Calculations on Cd1 Cu1 F4 [I4/mcm] with hybrid DFT (HSE06) yield a computed Eg^dir of 5.49 eV.
Calculations on Ge2 La1 Ru2 [I4/mmm] with DFT (r2SCAN) yield a principal component of the electric field gradient at the lanthanum site of -18.4 ×10²¹ V/m², an asymmetry parameter of the electric field gradient at La of 0.00, a magnitude of the La quadrupole coupling constant of 91.6 MHz, a highest La NQR frequency of 19.6 MHz, a principal component of the electric field gradient at the ruthenium site of 3.92 ×10²¹ V/m² and an asymmetry parameter of the electric field gradient at Ru of 0.00.